Computed values

crystal & space group & method & remark & result \\
\hline
Rb$_3$CrH$_6$ & Fm$\bar{3}$m & PBEsol & - & Hill shear modulus 13.59 GPa; E$_{Hill}$ 34.04 GPa; C$_{11}$ 50.72 GPa; C$_{12}$ 8.98 GPa; C$_{44}$ 10.13 GPa \\
Sr$_3$NiSb$_2$O$_9$ & P$\bar{3}$m1 & HSE03 & - & maximum atom-resolved spin moment 1.737 μ_B \\
MgLa$_2$TaO$_6$ & R$\bar{3}$ & LAK & doubtful: a missing or small moment may come from starting with too little spin, or none & DOS within ~0.2 eV of E$_F$ 0.405 states/eV per atom \\
Mo4AlGeC2 & P-6m2 & HSE06 & - & theoretical band-gap energy 0.00 eV \\